DFT results

Hg2SeTe (space group P3m1, #156) (uniaxial strain ∥ [1-100]: +1.5%) was studied in PET-OMAD-S (machine-learned potential), where its frequency of the lowest Γ-point optical mode (negative values denote imaginary frequencies) equals 13.54 cm^-1. Within r2SCAN meta-GGA, Sr2PtH4 (space group I4/mmm, #139) (+2% biaxial strain parallel to (001)) is found to have a frequency of the lowest Γ-point optical mode (negative values denote imaginary frequencies) of 78.30 cm^-1.